Calculated properties

Task: estimate the PET-MAD-S 1.6 (machine-learned potential) result for monoclinic Cu2CdGeSSe3 in Cm, monoclinic (at 2 GPa).
Answer: volume per atom 21.6 Å³ per atom

Q: What does HSE06 give for tetragonal In2Pd3Zn in P4/mmm, tetragonal?
A: The volume per atom is 16.4 Å³ per atom.

Task: estimate the r2SCAN+D3(BJ) result for monoclinic In3GaSe2S2 in Cm, monoclinic (at 1.5 GPa).
Answer: volume per atom 23.2 Å³ per atom

Q: What does PBEsol give for CsRb3H4Se4 in P1 (-1% uniaxial strain along [100])?
A: The volume per atom is 29.1 Å³ per atom.